Crystal & Symmetry & System & Functional & Work function φ [eV] \\
\hline
tetragonal PdBaP & I4$_{1}$md, No. 109 & (100) surface plane, film thickness 10.9 Å & WC & 2.45 \\